Calculated properties

* Si(100)-(2×1) with Br-saturated dimers (1 Br on each dimer Si), one impact of a neutral 5 eV F atom, normal incidence, aimed 0.1 Å from the highest Si atom, on a line passing 0.77 Å from an Br 2.1 Å above the top and 0.10 Å from an Si at the top, slab at 0 K, depths below the host's highest atom, negative above it: r2SCAN molecular dynamics (remark: one trajectory, not a mean) instantaneous projectile kinetic energy (t = 1.2 fs) 5.45 eV, instantaneous projectile kinetic energy (t = 9.7 fs) 5.54 eV, instantaneous projectile kinetic energy (t = 18 fs) 5.71 eV, instantaneous projectile kinetic energy (t = 26.5 fs) 4.16 eV, instantaneous projectile kinetic energy (t = 31.2 fs) 1.86 eV, instantaneous projectile kinetic energy (t = 40.4 fs) 3.18 eV
* clean Co(0001), surface Co atom (bonded to 9 Co, and to F of the adsorbate; 0.1 Å above the adsorbate-free surface's top heavy atom; one of 3 alike) beside adsorbed atomic F, adsorbed at a surface density of 1.19 × 10¹⁴ per cm²: PBEsol ΔSCF on r2SCAN+rVV10 geometries (remark: its lab check passed, but had no case like this; about the mean of a spin-split line) ΔE$_B$(Co 2p3/2) relative to the substrate line -0.20 eV
* a-SiO$_2$ (4.1 OH/nm²), band of the Si-O stretch of O bonded to Hf and Si (one mode per cell) at the reacting site before the step O-H* + O-HfCl3* → (O)2HfCl2* + HCl (earlier: HfCl4 binds at O-H and loses Cl as HCl), 1.5 nm² surface cell: r2SCAN+rVV10 (remark: not checked against measurements; one small patch, and a learned potential made the glass) IR intensity per cell with the field normal to the surface 330 km/mol
* product adduct in the gas-phase ligand-exchange reaction of MoF$_6$ with Ga(CH$_3$)$_3$ to give Mo(CH$_3$)F$_5$ and Ga(CH$_3$)$_2$F, calculated as a singlet: ωB97X-D3(BJ) gallium–fluorine distance for the bond that the reaction forms 1.96 Å, Mayer bond order (MBO) of the Ga–F bond created during the reaction 0.40